Computed values

crystal & case & method & remark & average Bader charge of the cations in cation plane 13 [e] & average Bader charge of the cations in cation plane 14 [e] & average Bader charge of the cations in cation plane 15 [e] & average Bader charge of the cations in cation plane 16 [e] & average Bader charge of the cations in cation plane 17 [e] \\
\hline
a shorted capacitor of tetragonal (P4mm) PbTiO3 (001) between Pt(001) electrodes & 17 cation planes thick, ending in PbO, fcc Pt strained to fit the film, single domain, with Ba in place of all the outermost cations at its top interface, polarized toward the top interface, planes counted from the interface that the polarization points away from & r2SCAN+rVV10 & not checked against measurements & 1.43 & 2.31 & 1.43 & 2.28 & 1.52 \\